First-principles data

We ran CHGNet 0.3.0 (machine-learned potential) on ZrNbCN (P4/mmm) (-1.5% [001] uniaxial strain, lateral dimensions fixed) and found that its minimum optical phonon frequency ω_min at the Γ point (imaginary modes negative) is 116.0 cm-1.

When a sheet of Bi₂Te₂Se (+1% equibiaxial in-plane strain) is calculated with WC (remark: doubtful), the IP is 6.2 eV.

When Ga₂PCl (P6̄m2) is calculated with rev-vdW-DF2, the CBM effective mass is 0.76 mₑ.

When the chromium copper nitride Cr₃CuN (Pm3̄m) is calculated with PET-OMat-S (machine-learned potential), the formation energy per atom is -0.1 eV/atom.

When tetragonal SiS₂ (I4̄2d) (biaxially strained by +0.75% in the (001) plane) is calculated with GW (G₀W₀@PBE), the computed direct gap E_g,dir is 4.172 eV.

We ran PBEsol on the magnesium zinc oxide Mg₂ZnO₃ (P3̄m1) and found that its CBM effective mass is 0.30 mₑ.

We ran PBE on Ta2O5 (Cmmm) (+1.5% uniaxial strain along [100]) (remark: doubtful) and found that its CBM effective mass is 0.41 mₑ.

We ran r2SCAN+D3(BJ) on PbSiGe₂ (P3m1) (biaxially strained by -1% in the (112̄0) plane) and found that its electronic DOS in a window of about ±0.2 eV centered on the Fermi energy is 0.151 states/eV per atom.